First-principles data

Compound, Symmetry, System, Theory, Remark, Result
monoclinic HfO2, P21/c, "Sn on Hf's site next to interstitial Cu, charge +3, atom: Sn with 7 O at 2.03 to 2.39 Å, part of the defect", r2SCAN ΔSCF, "such values missed their lab check, which had only other elements", "Sn 3d core-level binding energy shift relative to substitutional Sn on the Hf site in charge state 0 0.71 eV; initial-state component of the Sn 3d XPS chemical shift, referenced to tin substituting for hafnium in the 0 charge state 0.74 eV; Sn 3d XPS shift due to final-state effects (referenced to tin substituting for hafnium in the 0 charge state) -0.03 eV"
ZB gallium arsenide, -, "Sn-Cu pair (SnGa–CuGa), charge -1, atom: Sn with 4 As at 2.58 to 2.61 Å, part of the defect", r2SCAN ΔSCF, "such values missed their lab check, which had only other elements; one k-point can split like atoms by about 0.3 eV", "Sn 3d core-level binding energy shift relative to substitutional Sn on the Ga site in charge state +1 -0.60 eV; initial-state component of the Sn 3d XPS chemical shift, referenced to tin substituting for gallium in the +1 charge state -0.58 eV; Sn 3d XPS shift due to final-state effects (referenced to tin substituting for gallium in the +1 charge state) -0.02 eV"
diamond (carbon), -, "Sn-B pair (SnC–BC), charge +1, atom: Sn with 6 C at 1.90 to 2.48 Å and 1 B at 2.01 Å, part of the defect", PBEsol ΔSCF on r2SCAN geometries, "such values missed their lab check, which had only other elements; one k-point can split like atoms by about 0.3 eV", Sn 3d core-level binding energy shift relative to substitutional Sn on the C site in charge state 0 1.76 eV